Calculated properties

NiAs-type CuSn (P6₃/mmc, No. 194) | DFT-PBEsol | resistivity times mean free path, ρλ (in the basal plane) 8.342 10⁻¹⁶ Ω m² | resistivity times mean free path, ρλ (along c) 10.09 10⁻¹⁶ Ω m²